DFT (PBEsol) gives a single Si adatom on monolayer WSe2 (remark: not checked against measurements) an atomic adsorption energy with respect to the isolated atom (negative means binding) of -1.293 eV.
DFT (PBEsol) predicts that a Sn adatom on Zr(0001) (remark: the same calculation in r2SCAN+rVV10 missed its lab check on metal adatoms) has an atomic adsorption energy with respect to the isolated atom (negative means binding) of -4.414 eV.
r2SCAN+rVV10 predicts that an individual Mn atom on an uncovered NiAl(110) substrate (remark: this method missed its lab check on metal adatoms) has an atomic adsorption energy with respect to the isolated atom (negative means binding) of -2.917 eV.
RPBE predicts that a Cr adatom on Ta(110) (remark: the same calculation in r2SCAN+rVV10 missed its lab check on metal adatoms) has an atomic adsorption energy with respect to the isolated atom (negative means binding) of -2.896 eV.
r2SCAN+rVV10 gives a single Hf adatom on TiN(111), with a full layer of NH in the places of the next N (remark: this method missed its lab check on metal adatoms; the adatom is metastable, as it's lower once it enters or rearranges the surface; it has partly or wholly broken a bond of the surface; an idealized termination) an atomic adsorption energy with respect to the isolated atom (negative means binding) of -7.494 eV.
DFT (PBEsol) predicts that a single H adatom on Pd(100) (remark: not checked against measurements) has an atomic adsorption energy with respect to the isolated atom (negative means binding) of -3.047 eV.
r2SCAN+rVV10 gives a single Ti adatom on Rh(111) (remark: this method missed its lab check on metal adatoms; the slab's magnetism may be an artefact) an atomic adsorption energy with respect to the isolated atom (negative means binding) of -6.196 eV.
r2SCAN+rVV10 gives a single adatom of Co on Al(111) with one quarter of its top-layer sites taken by Ru (remark: this method missed its lab check on metal adatoms; a lower site may have been missed; the adatom is metastable, as it's lower once it enters or rearranges the surface; functionals disagree on its spin; the added element's arrangement is assumed) an atomic adsorption energy with respect to the isolated atom (negative means binding) of -2.950 eV.
rev-vdW-DF2 gives a single Cr adatom on clean NiSi(010) (Pnma setting with b as the shortest axis) (remark: the same calculation in r2SCAN+rVV10 missed its lab check on metal adatoms; the adatom is metastable, as it's lower once it enters or rearranges the surface; the thin slab distorts; the surface is metastable, as it has a lower form) an atomic adsorption energy with respect to the isolated atom (negative means binding) of -3.819 eV.
r2SCAN+rVV10 predicts that a single Al atom adsorbed on the Ni(111) surface at a biaxial tensile strain of 1.5% (remark: this method missed its lab check on metal adatoms) has an atomic adsorption energy with respect to the isolated atom (negative means binding) of -4.177 eV.
RPBE gives a single Si adatom on W(100) (remark: not checked against measurements) an atomic adsorption energy with respect to the isolated atom (negative means binding) of -6.365 eV.
DFT (PBEsol) predicts that a Hf adatom on Ag(100) (remark: the same calculation in r2SCAN+rVV10 missed its lab check on metal adatoms) has an atomic adsorption energy with respect to the isolated atom (negative means binding) of -4.169 eV.
rev-vdW-DF2 predicts that one Sb atom adsorbed on clean p(2×2)-reconstructed Si(100) with asymmetric dimers (remark: not checked against measurements; the adatom is metastable, as it's lower once it enters or rearranges the surface) has an atomic adsorption energy with respect to the isolated atom (negative means binding) of -2.965 eV.
r2SCAN+rVV10 predicts that a single adatom of W on Mo(110) with one quarter of its top-layer sites taken by Ru (remark: this method missed its lab check on metal adatoms; the added element's arrangement is assumed) has an atomic adsorption energy with respect to the isolated atom (negative means binding) of -6.745 eV.
RPBE gives an individual F atom on an uncovered ZrN(100) substrate (remark: not checked against measurements; the program warned about an electronic state) an atomic adsorption energy with respect to the isolated atom (negative means binding) of -5.801 eV.
r2SCAN+rVV10 predicts that an isolated Zn adatom on single-layer WS2 (remark: this method missed its lab check on metal adatoms) has an atomic adsorption energy with respect to the isolated atom (negative means binding) of -0.169 eV.
r2SCAN+rVV10 predicts that an isolated Ni adatom on single-layer MoTe2 (remark: this method missed its lab check on metal adatoms; the adatom is metastable, as it's lower once it enters or rearranges the surface) has an atomic adsorption energy with respect to the isolated atom (negative means binding) of -2.930 eV.
RPBE predicts that a F adatom on Pt(100) (remark: not checked against measurements) has an atomic adsorption energy with respect to the isolated atom (negative means binding) of -2.984 eV.
DFT (PBEsol) gives a Hf adatom on Ru(10-10) (remark: the same calculation in r2SCAN+rVV10 missed its lab check on metal adatoms) an atomic adsorption energy with respect to the isolated atom (negative means binding) of -8.149 eV.
r2SCAN+rVV10 predicts that Ti adatom (single, isolated) on monolayer h-BN (remark: this method missed its lab check on metal adatoms) has an atomic adsorption energy with respect to the isolated atom (negative means binding) of -0.829 eV.
r2SCAN+rVV10 predicts that a single Ga adatom on θ-TaN(0001), with a full layer of NH in the places of the next N (remark: this method missed its lab check on metal adatoms; the program warned about an electronic state; the slab's magnetism may be an artefact; an idealized termination) has an atomic adsorption energy with respect to the isolated atom (negative means binding) of -2.593 eV.
r2SCAN+rVV10 gives a single Ti adatom on Cu(110) under 3% of biaxial tension (remark: this method missed its lab check on metal adatoms; the adatom is metastable, as it's lower once it enters or rearranges the surface) an atomic adsorption energy with respect to the isolated atom (negative means binding) of -4.079 eV.
rev-vdW-DF2 predicts that an individual Os atom on an uncovered InP(110) substrate (remark: the same calculation in r2SCAN+rVV10 missed its lab check on metal adatoms; a lower site may have been missed; the adatom is metastable, as it's lower once it enters or rearranges the surface) has an atomic adsorption energy with respect to the isolated atom (negative means binding) of -4.522 eV.
DFT (PBEsol) predicts that a N adatom on Nb(110) (remark: not checked against measurements) has an atomic adsorption energy with respect to the isolated atom (negative means binding) of -8.160 eV.